Crystal; Space group; Functional; Electrons per atom (filled shells, Pd 4d); Band centre from the Fermi level (filled shells, Pd 4d) [eV]
monoclinic MgPd5; C2/m; DFT-r2SCAN; 9.4; -2.45